Task: estimate the optB88-vdW//r2SCAN+rVV10 result for the reaction [C3H7O]* + HfCp(NMe2)3 → NMe2* + [C3H7O]Hf(C5H5)(NMe2)2 (HfCp(NMe2)3 = (cyclopentadienyl)tris(dimethylamido)hafnium) at a full inhibitor layer of isopropanol (bound by iPrOH → C3H7O* + ½ H2; 4.0 per nm²), less one molecule per cell, on bare tungsten(110) (A = 1.48 nm² per cell) (remark: not checked against measurements; the top may be a constrained point on the way into the layer).
Answer: transition-state energy relative to the separated reactants 0.21 eV

Q: What does optB88-vdW//r2SCAN+rVV10 give for the reaction Hf(NMe2)4 → Hf(NMe2)3* + NMe2* (Hf(NMe2)4 = tetrakis(dimethylamido)hafnium) at a full inhibitor layer of (dimethylamino)trimethylsilane (bound by SiMe3(NMe2) → SiC3H9* + C2H6N*; 1.3 per nm²), less one molecule per cell, on bare TiSi₂(001) in the C54 phase (A = 1.57 nm² per cell) (remark: not checked against measurements; the slab has a lower form)?
A: The transition-state energy relative to the separated reactants is -2.69 eV, the activation energy from the adsorbed state is 0.14 eV, the transition-state energy difference between the inhibited and uninhibited surfaces (inhibited − uninhibited, each at its best site) is 0.02 eV and the E(adsorbed products) − E(separated reactants) is -3.00 eV.

Task: estimate the r2SCAN+rVV10 result for the reaction [C4H9S]* + Hf(MeCp)2Me(OMe) → Me* + [C4H9S]Hf(MeCp)2(OMe) (Hf(MeCp)2Me(OMe) = methoxo(methyl)bis(methylcyclopentadienyl)hafnium) at a full inhibitor layer of butanethiol (bound by BuSH → C4H9S* + ½ H2; 6.1 per nm²), less one molecule per cell, on bare copper(111) (A = 1.48 nm² per cell) (remark: not checked against measurements; from a constrained structure, not a true saddle).
Answer: transition-state energy relative to the separated reactants 3.45 eV and activation energy from the adsorbed state 4.12 eV

Task: estimate the HSE06-D3(BJ)//r2SCAN+rVV10 result for the reaction [C2H3O2]* + MoO2Br2 → Br* + [C2H3O2]MoO2Br at a full inhibitor layer of acetic acid (bound by AcOH + OH* → C2H3O2* + H2O; 3.4 per nm²) on non-crystalline SiO₂ with 4.1 surface OH groups per square nanometer (A = 1.45 nm² per cell) (remark: not checked against measurements; a higher saddle may lie on the way; an unconfirmed saddle; one patch of a glass that a learned potential made; the slab has a lower form).
Answer: transition-state energy relative to the separated reactants 0.93 eV and activation energy from the adsorbed state 1.86 eV

Task: estimate the r2SCAN+rVV10 result for the reaction [C4H10O3P]* + Ru(tmm)(CO)3 → [C4H10O3P]Ru(tmm)(CO)2* + CO (Ru(tmm)(CO)3 = tricarbonyl(trimethylenemethane)ruthenium) at a full inhibitor layer of butylphosphonic acid (bound by BuPO3H2 → PC4H10O3* + ½ H2; 5.9 per nm²), less one molecule per cell, on bare Mo(110) (1.54 nm² cell) (remark: not checked against measurements; from a constrained structure, not a true saddle; the reference layer relaxed to a lower form).
Answer: transition-state energy relative to the separated reactants 4.91 eV and activation energy from the adsorbed state 5.30 eV

Task: estimate the optB88-vdW//r2SCAN+rVV10 result for the reaction HfCp(NMe2)3 → C11H22HfN3* + H* (by C-H scission; HfCp(NMe2)3 = (cyclopentadienyl)tris(dimethylamido)hafnium) at a full inhibitor layer of hexanethiol (bound by HexSH → C6H13S* + ½ H2; 5.7 per nm²), less one molecule per cell, on bare Ru(0001) (1.57 nm² cell) (remark: not checked against measurements; from a constrained structure, not a true saddle).
Answer: transition-state energy relative to the separated reactants 4.11 eV, activation energy from the adsorbed state 5.10 eV and transition-state energy difference between the inhibited and uninhibited surfaces (inhibited − uninhibited, each at its best site) 6.28 eV

Task: estimate the rev-vdW-DF2//r2SCAN+rVV10 result for the reaction SiH2I2 → SiH2I* + I* on amorphous Si₃N₄, surface groups: 4.3 NH₂/nm² + 4.3 NH/nm² (A = 1.16 nm² per cell) (remark: r2SCAN+rVV10 missed its lab check on barriers; its edge-sharing tetrahedra may be unusually reactive; one patch of a glass that a learned potential made; the slab has a lower form).
Answer: transition-state energy relative to the separated reactants -0.03 eV

Task: estimate the HSE06-D3(BJ)//r2SCAN+rVV10 result for the reaction [C6H5S]* + MoO2Cl2 → Cl* + [C6H5S]MoO2Cl at a full inhibitor layer of benzenethiol (bound by PhSH + OH* → C6H5S* + H2O; 2.7 per nm²) on non-crystalline Al₂O₃ with 7.2 surface OH groups per square nanometer (A = 1.11 nm² per cell) (remark: not checked against measurements; from a constrained structure, not a true saddle; one patch of a glass that a learned potential made; the slab has a lower form).
Answer: transition-state energy relative to the separated reactants -1.16 eV and activation energy from the adsorbed state 0.27 eV

Q: What does rev-vdW-DF2//r2SCAN+rVV10 give for the reaction MoF6 → MoF6* (between the inhibitors) at a full inhibitor layer of butanethiol (bound by BuSH → C4H9S* + ½ H2; 5.6 per nm²), less one molecule per cell, on clean (100)-oriented TiN surface (A = 1.78 nm² per cell) (remark: not checked against measurements; the inhibitors move aside, over an unknown barrier; the reference layer relaxed to a lower form; the top may be a constrained point on the way into the layer)?
A: The transition-state energy relative to the separated reactants is -0.72 eV.

Q: What does rev-vdW-DF2//r2SCAN+rVV10 give for the reaction [C5H7O2]* + HfCp2Me2 → Me* + [C5H7O2]Hf(C5H5)2Me* (HfCp2Me2 = bis(cyclopentadienyl)dimethylhafnium) at a full inhibitor layer of acetylacetone (enol) (bound by Hacac + OH* → C5H7O2* + H2O; 3.3 per nm²) on amorphous HfO2 with 6.7 OH per nm² (1.19 nm² cell) (remark: not checked against measurements; a higher saddle may lie on the way; an unconfirmed saddle; one patch of a glass that a learned potential made)?
A: The transition-state energy relative to the separated reactants is 1.27 eV and the activation energy from the adsorbed state is 1.83 eV.

Task: estimate the rev-vdW-DF2 on r2SCAN+rVV10 geometries result for the reaction Si-OH + H2O → Si-OH + H2O of one molecule with one Si-OH bond in amorphous SiO2 with one OH group to six Si (modelled as Si36O75H6) (at one 1.62 Å bond picked for a low transition state, with the attacked Si bonded to 4 O, and the leaving O to 1 H and 1 Si at an angle of 114° to the bond) (remark: barely checked against measurements; the glass is a bond-switching model; probably about 0.2 eV too low, to judge by coupled cluster on molecules; the highest of 2 saddles).
Answer: transition-state energy relative to the gas-phase molecule and pristine glass 0.61 eV and activation barrier ΔE‡ referenced to the molecule's most stable precursor state at the bond 1.42 eV